Within r2SCAN+rVV10, La2Te (P4/nmm, tetragonal) is found to have a cell volume per atom of 32.2 Å³ per atom.
Within r2SCAN+rVV10, TiWO2(PO4)2 (P1, triclinic) is found to have a ΔHf of -2.60 eV atom⁻¹.
olivine LiMgAsO4 was studied in r2SCAN+rVV10, where its ΔHf equals -2.23 eV atom⁻¹.
MgGeTe2 (R-3m, rhombohedral) was studied in HSE06+D3, where its calculated direct gap Eg^dir equals 1.74 eV, its density equals 5.82 g cm⁻³ and its formation energy ΔEcp relative to the most competing phases equals 54 meV per atom.